{"formula": "orthorhombic Cu2Co3Ru", "sg": "Amm2", "xc": "PBEsol", "lattice parameter along the a axis [angstrom]": 4.058, "cell length b [angstrom]": 2.518, "unit-cell edge length c [angstrom]": 13.17}
{"formula": "hexagonal GaAgSc(10-10) surface", "sg": "P-62m", "case": "19.2 Å thin film", "xc": "HSE06", "remark": "doubtful: it includes the strain energy of another functional's geometry", "γ_surf [J m-2]": 1.40}
{"formula": "triclinic BiAs2S4", "sg": "P1", "xc": "HSE06", "calculated maximum gap around the Fermi energy [eV]": 1.962, "calculated energy gap between occupied and unoccupied states [eV]": 1.962}
{"formula": "La4Au2Ag3", "sg": "P-3m1", "case": "neutral Ag vacancy (11-fold site), 36-atom cell", "xc": "PBEsol", "mean radial shift ⟨Δr⟩ of the defect's first neighbours (negative if inward) [angstrom]": -0.190, "greatest distance moved by any host atom [angstrom]": 2.375}